{"compound": "clean (0001) facet of Ru", "system": "reaction HfCp(NMe2)3 → Hf(C5H5)(NMe2)2* + NMe2* (HfCp(NMe2)3 = (cyclopentadienyl)tris(dimethylamido)hafnium) at a full inhibitor layer of 1-octanethiol (bound by OctSH → C8H17S* + ½ H2; 5.7 per nm²), less one molecule per cell,, supercell area 1.57 nm², p_gas = 10 Pa", "method": "transition-state theory on optB88-vdW//r²SCAN+rVV10", "remark": "not checked against measurements; from a constrained structure, not a true saddle; the final products' energy is unknown; the inhibitors move aside, over an unknown barrier; the reference layer relaxed to a lower form; with estimated vibrations", "log10 of the net rate per site in s⁻¹, ignoring competing reactions (150 °C)": -67.1, "log10 of the net rate per site in s⁻¹, ignoring competing reactions (250 °C)": -55.6, "log10 of the net rate per site in s⁻¹, ignoring competing reactions (350 °C)": -47.8}